[PBEsol+D3(BJ)] SnGeSi (P3m1, no. 156), As on the Ge site (next to 1 Ge and 3 Sn), 1 of 8 replaced (remark: doubtful: it includes the strain energy of another functional's geometry): energy of substitution = 0.28 eV
[GGA-PBEsol] Ru2Ni2Cu (C2/m): closest atom–atom distance = 2.465 angstrom
[r²SCAN] SrCa2Cu3O6 (P2/m, no. 10), N on the O site (site 1 of 2), 1 of 12 replaced: energy of substitution = 4.63 eV
[PBE+D3(BJ)] In6TeSSe4 (Cm, no. 8), two-dimensional structure, thickness of 2 layers (remark: doubtful): ionisation energy = 5.46 eV